Calculated properties

We ran r2SCAN meta-GGA on Ta2NbMo (F-43m) and found that its ΔH_f is -0.05 eV atom⁻¹.
We ran r2SCAN meta-GGA on AlBaGaZn₂ (I4mm) and found that its unscreened Drude ħω_p is 5.40 eV, its first (lowest) plasmon energy is 11.38 eV, its α_s (opaque sample) is 40 %, its T_lum (film thickness 10 nm) is 23 %, its energy width ΔE of the hyperbolic window is 0.00 eV and its mean imaginary dielectric constant ε₂ due to interband transitions at wavelengths of 800 to 2500 nm is 21.
We ran r2SCAN meta-GGA on Zr2Zn2InAl (P-6m2) and found that its Drude plasma energy ħΩ_p is 2.97 eV, its root mean square (RMS) electron velocity on the Fermi surface is 4.19 ×10⁵ m/s, its interconnect figure of merit ρλ is 25.1 ×10⁻¹⁶ Ω m², its minimum plasma frequency is 2.37 eV, its maximum Drude plasma frequency is 3.90 eV and its product of bulk resistivity and mean free path (ρ_0λ) along the optimal axis is 15.5 ×10⁻¹⁶ Ω m².
When L12 Ir₃Sc (Pm3̄m) is calculated with r2SCAN meta-GGA, the DOS(E_F) is 1.07 per eV per atom.
We ran r2SCAN meta-GGA on mattagamite (CoTe₂) and found that its abs(m_spin) on Co (SOC) is 1.17 μB and its total spin moment M_spin with spin–orbit coupling (SOC) is 1.00 μB per formula unit.
We ran r2SCAN+rVV10 on Sr3Ca2Bi4 (P21/c) and found that its theoretical SOC-corrected minimum direct gap is 0.21 eV.
We ran r2SCAN meta-GGA on VPd5Au4 (P4/mmm) and found that its B_0 is 169 GPa.
We ran r2SCAN meta-GGA on Ir₂PdZn₆ (P3̄1m) and found that its ρλ figure of merit along the worst transport axis is 15.1 ×10⁻¹⁶ Ω m².